* substitutional N on the Si site with added H near the HfO2/Si(001) interface, 8.2 Å from the bottom HfO2/Si(001) interface (interface 2), on the Si side: r²SCAN (remark: one site in one model; the passivant doesn't stay bonded at the defect; this method missed its lab check) Si-H bond length (charge state 0) 1.473 Å, harmonic Si-H stretch wavenumber (charge state 0) 2255 cm-1, anharmonic Si-H stretch wavenumber (charge state 0) 2159 cm-1, harmonic Si-D stretch wavenumber (charge state 0) 1622 cm-1, anharmonic Si-D stretch wavenumber (charge state 0) 1573 cm-1